SrLaPt2 (P4/mmm) / r²SCAN / 400–700 nm absorption cross section per volume of a sphere in water in the small-particle limit 17 μm²/μm³ / 700–1350 nm absorption cross section per volume of a sphere in water in the small-particle limit 8.6 μm²/μm³
FeZn8 (I4/mmm) / r²SCAN / shear modulus μ 42.3 GPa / elastic modulus 112 GPa / Poisson ratio (ν) 0.32 / ρ 7.83 g/cc / bulk modulus B 103 GPa / universal elastic anisotropy (A_U) 0.45
Zn2Pt3O8 (C2/m) / r²SCAN / energy separation between the two highest valence bands 0.27 eV
NbNiRuPt (Pmmm) / r²SCAN / on-site magnetic moment m_Nb -0.10 μB / on-site magnetic moment m_Ni 0.51 μB / on-site magnetic moment m_Ru 0.29 μB / on-site magnetic moment m_Pt 0.12 μB
Ti2Pd4Zn3 (C2/m) / r²SCAN / 400–700 nm absorption cross section per volume of a sphere in water in the small-particle limit 12 μm²/μm³ / 700–1350 nm absorption cross section per volume of a sphere in water in the small-particle limit 4.2 μm²/μm³
SrZn(CO3)2 (R-3) / r²SCAN / energy separation between the two highest valence bands 0.17 eV
CuNb2O6 (P-1) / r²SCAN / splitting between the top valence band and the next same-spin band 0.22 eV
Ca6Te5 (C2/m) / r²SCAN / electronic band gap at the r2SCAN level without SOC 0.46 eV
KTl2SeF (P21/m) / HSE / calculated smallest valence-to-conduction band separation at the same k-point 2.19 eV / calculated band gap with SOC 1.49 eV / calculated minimum direct band gap with spin-orbit coupling 2.05 eV
Lu(OH)2Cl (P21/m) / r2SCAN+rVV10 / m_e* along b 0.77 mₑ / electron mass 7° off the [101] direction 0.90 mₑ / electron mass 11° off the [10−1] direction 1.9 mₑ
orthorhombic GeS2 (Fdd2) / r2SCAN+rVV10 / stiffness matrix element C44 7.7 GPa / stiffness matrix element C55 20.4 GPa / stiffness matrix element C66 17.8 GPa
Y8GeTe4Se3 (R-3m) / r2SCAN+rVV10 / Y 4d partial density of states at the Fermi level per eV per Y atom 0.68 / Ge 4s partial density of states at the Fermi level per eV per Ge atom 0.007 / Ge 4p partial density of states at the Fermi level per eV per Ge atom 0.089 / Te 5s partial density of states at the Fermi level per eV per Te atom 0.005 / Te 5p partial density of states at the Fermi level per eV per Te atom 0.085 / Se 4p partial density of states at the Fermi level per eV per Se atom 0.050